DFT results

compound; space group; method; CBM effective mass [m0]
Br5 Fr2 Nb1 Se1; No. 107; r2SCAN; 1.72
rubidium aluminum gallium oxide Rb3AlGa2O6; No. 12; r2SCAN; 0.33
strontium tin lead bromide Sr2SnPbBr8; No. 12; r2SCAN; 0.71
strontium calcium bismuth oxide SrCaBi4O8; No. 8; rVV10; 0.46
Cd1 Pb2 S2 Se1; No. 164; OFR2; 0.26
CaGa2B2O7; R32; PBEsol; 0.57
Br5 Cl1 Cs2 Sn1; No. 107; r2SCAN; 0.44
manganese gallium oxide MnGa2O4; No. 82; EV93; 0.32